[r2SCAN] Sc2Rh2In3 in C2/m: wavelength of the reflectance dip = 600 nm, R at the reflectance dip = 46 %
[r2SCAN+rVV10] Sr2OSe in P21/c: energy above the convex hull = 93 meV atom⁻¹, cohesion energy = 4.98 eV/atom, density = 4.63 g/cm3
[r2SCAN+rVV10] orthorhombic ordered Bi₂Se₁.₅S₁.₅ in Pmc2₁: sulfur 3p band centre (filled states only, valence band top at zero) = -2.16 eV
[r2SCAN+rVV10] monoclinic TlSbP₂S₆ in P2₁: m_h at 18° to [100] = 1.5 m_e, m* of holes at 18° from the normal to (001) = 1.9 m_e, effective mass of holes in the b direction = 2.4 m_e